With a calculation of effective masses (r2SCAN on HSE06's structure, without spin-orbit coupling), we obtain for hexagonal GaInO<sub>3</sub> a distance from the holes' edge to the other spin's of 0.00 eV.
Calculations on Ba4Hf3PoO12 (P4/mbm) with a calculation of effective masses (r2SCAN on HSE06's structure, without spin-orbit coupling) yield a distance from the holes' edge to the other spin's of 0.00 eV.
With a calculation of effective masses (r2SCAN on HSE06's structure, without spin-orbit coupling), we obtain for Mg2Si (Fm-3m) a distance from the holes' edge to the other spin's of 0.00 eV and a mean mass of the heavier carrier in r2SCAN of 0.38 mₑ.
Calculations on LiMg3SiAs (Pmm2) with a calculation of effective masses (r2SCAN on HSE06's structure, without spin-orbit coupling) yield a distance from the holes' edge to the other spin's of 0.00 eV and a mean mass of the heavier carrier in r2SCAN of 0.42 mₑ.